Computed values

With r2SCAN+rVV10, we obtain for MoO2Cl2 adsorbed on a full inhibitor layer of (dimethylamino)trimethylsilane (bound by SiMe3(NMe2) → SiC5H14N* + ½ H2; 2.0 per nm²) on bare Co(0001) (1.47 nm² cell) (remark: not checked against measurements) an energy change on adsorption of the intact molecule (negative if bound) of -2.78 eV.
With r2SCAN+rVV10, we obtain for wurtzite AlN co-doped with Zn (25% of cation sites) and Zr (25% of cation sites) (σ = 0, single SQS configuration, Al$_{24}$Zn$_{12}$Zr$_{12}$N$_{48}$) an average Born effective charge of Al perpendicular to the c axis of 2.70 e, a mean Z*$_{zz}$ of Al (z ∥ c) of 2.81 e, an average Born effective charge of Zn perpendicular to the c axis of 1.89 e, a mean Z*$_{zz}$ of Zn (z ∥ c) of 1.99 e, an average Born effective charge of Zr perpendicular to the c axis of 3.95 e and a mean Z*$_{zz}$ of Zr (z ∥ c) of 4.42 e.
With r2SCAN, we obtain for an O atom (bonded to 1 In, 1 Ga and 1 Zn; 3.23 Å from the defect) at an O vacancy holding one H (charge -1; as H on metal; the missing O was bonded to 2 In and 2 Zn; nearest metals In at 2.0 Å, Zn at 2.0 Å, In at 2.5 Å, Zn at 2.8 Å and Ga at 3.6 Å) in glassy InGaZnO$_{4}$ (remark: not checked against measurements; a learned potential made the glass; it may ionize in a larger cell; metals trap two of the electrons, and in HSE06 such forms are almost never as stable as charge +1; without the cell's charged background, about 0.2 eV higher per unit of positive charge; with the core hole its sign may differ) a ΔE$_{B}$(O 1s, initial state) with respect to the pristine-film O average of -0.59 eV and an initial-state ΔBE(O 1s) vs. the same atom without the defect of -0.35 eV.
Calculations on the gas-phase reaction MoCl3(OiPr)2 → MoCl2(OiPr)2 + Cl with r2SCAN-D4//PBE0-D3(BJ) yield a BDE at 298 K of 298.6 kJ/mol.